rev-vdW-DF2 run on the reaction Hf(NH2)CpCl3* → HfCp(NH)Cl3* + H* on Hf/N-terminated HfN(100) finished: N-H distance in the transition state (breaking bond) = 1.40 Å, magnitude of the transition state's imaginary frequency (rigid slab) = 1397 cm-1, net Bader charge on the adsorbate in the transition state = -0.99 e, zero-point correction to the forward barrier = -0.14 eV
rev-vdW-DF2 run on bond-breaking step NH3* → NH2* + H* on iodine-precovered molybdenum (110), 6.2 I nm⁻², 1.12 nm² cell finished: N-H distance in the transition state (breaking bond) = 1.36 Å, magnitude of the transition state's imaginary frequency (rigid slab) = 1367 cm-1, net Bader charge on the adsorbate in the transition state = -0.34 e, zero-point correction to the forward barrier = -0.18 eV
rev-vdW-DF2 run on *CH2C(CH2)NH2 → *CH2C(CH2)NH + *H on NiAl(100) (Al-terminated) finished: N-H distance in the transition state (breaking bond) = 1.43 Å, magnitude of the transition state's imaginary frequency (rigid slab) = 1434 cm-1, net Bader charge on the adsorbate in the transition state = -1.64 e, zero-point correction to the forward barrier = -0.22 eV
rev-vdW-DF2 run on the reaction NH2* + O* → NH* + OH* on Al-terminated D023-ZrAl3(110) finished: N-H distance in the transition state (breaking bond) = 1.42 Å, H-O distance in the transition state (forming bond) = 1.17 Å, magnitude of the transition state's imaginary frequency (rigid slab) = 1006 cm-1, net Bader charge on the adsorbate in the transition state = -2.54 e, zero-point correction to the forward barrier = -0.17 eV